Simulation summary

MS-PBEl gives the (112̄0) CdSnAsSb surface [R3m, no. 160] (8.9 Å thick layer) (remark: doubtful: it includes the strain energy of another functional's geometry) a surface energy σ of 0.4 J/m².
r2SCAN+SOC predicts that the (112̄0) HgGeS surface [P3m1, no. 156] (5.3 Å thick layer) has a conduction band minimum below the vacuum level of 4.3 eV.
LDA predicts that the (100) surface of Hg2Zn3Se5 [Imm2] (8.2 Å film) has a conduction band minimum below the vacuum level of 4.7 eV.
PBEsol gives substitutional calcium on the barium site (9-fold site) in Ba₃SrPt₂O₉ [P3̄m1, no. 164] (site fraction 1/6) a substitutional energy of 0.9 eV.
HSE03 gives Pd3Te [I-4] a density of states N(E) averaged over approximately E_F ± 0.4 eV of 0.317 states/eV per atom.
PET-OMat-S (machine-learned potential) gives neutral boron at an interstitial site in LaPd₃S₄ [Pm3̄n, no. 223] (relative to the pure elements, supercell of 32 atoms) a defect formation enthalpy ΔH_f of 2.0 eV.
r2SCAN+D3(BJ) predicts that a 2D form of PdSnSe₃ [P2₁/m, no. 11] (1 monolayer) has a formation energy per atom of -0.3 eV atom⁻¹.
rMS-RPBEl predicts that a neutral oxygen vacancy defect (site 3 of 3) in SrPdPO₅ [C2/c, no. 15] (relative to the pure elements, supercell of 32 atoms) (remark: doubtful: it includes the strain energy of another functional's geometry) has a defect formation enthalpy ΔH_f of 3.1 eV.
r2SCAN+D3(BJ) predicts that the (010) SrHOI surface [Pnma, no. 62] (10.5 Å thick layer) has a conduction band minimum below the vacuum level of 1.4 eV.
vdW-DF-cx predicts that Ag₂HgGeTeSSe₂ [P1, no. 1] (remark: doubtful: it includes the strain energy of another functional's geometry) has a ΔH_mix relative to Ag₂HgGeS₂Se₂ (C2) and Ag₂HgGeTe₂Se₂ (C2) of 5.027 meV atom⁻¹.
PET-OMAD-S (machine-learned potential) gives TiNbRu₂ [P4/mmm, no. 123] (remark: without LO-TO splitting) a highest optical phonon frequency at Γ of 345 cm^-1.
r²SCAN gives Pt substituting for Pd in Y2RhPd [P4/mmm] (1 in 8) a density of states N(E) averaged over approximately E_F ± 0.4 eV of 0.527 states/eV per atom.
HSE06 predicts that the (110) Rh₅NiAl₄ surface [P4/mmm, no. 123] (4.2 Å thick layer) has a largest single-site spin moment (m_max) of 1.413 μ_B.
r²SCAN gives Nb₄CoIr₃ [Pm, no. 6] (remark: doubtful: the cell and its end members may not have kept one structure) a ΔH_mix relative to NbCo (Pnma) and NbIr (Pnma) of 14.10 meV atom⁻¹.
r²SCAN gives the (110) Cs₃Te₂Se₂ surface [P1̄, no. 2] (4.4 Å thick layer) a calculated E_g of 0.0 eV.
r²SCAN gives TiPdPb [F4̄3m, no. 216] a cell parameter a of 6.268 Å.
r2SCAN+rVV10 predicts that neutral antisite cobalt on the scandium sublattice in ScHfIrCo [F4̄3m, no. 216] (calculated in a cell of 32 atoms) has a density of states N(E) averaged over approximately E_F ± 0.4 eV of 0.337 states/eV per atom, a spin polarization near the Fermi level of 57.82 %, a M_tot per cell of 10.23 μ_B and a largest single-site spin moment (m_max) of 2.217 μ_B.
HISS gives the (101) surface of CaV2Ga4 [I4/mmm] (4.0 Å film) an electron work function of 4.5 eV.
PET-MAD-S 1.6 (machine-learned potential) predicts that the (112̄0) SrAl₂H₂ surface [P3̄m1, no. 164] (6.8 Å thick layer) has a surface energy σ of 1.0 J/m².
PBEsol gives Ca₂PtRhSi₂ [P2₁/m, no. 11] a volume of 19 Å^3/atom.
r2SCAN+SOC gives the (110) Sc₅RuPd₄ surface [P4/mmm, no. 123] (6.9 Å thick layer) (remark: doubtful) a density of states N(E) averaged over approximately E_F ± 0.2 eV of 0.718 states/eV per atom.
LDA predicts that rhombohedral LaGaO₃ has a reciprocal of the direction-averaged inverse hole effective mass of 1.290 m_0.
HSE06 gives the (110) surface of NaBaHgBi [F-43m] (14.1 Å film) a calculated E_g of 0.7 eV.
LDA gives the (110) surface of AuNiSb [F-43m] (4.2 Å film) a calculated E_g of 0.0 eV.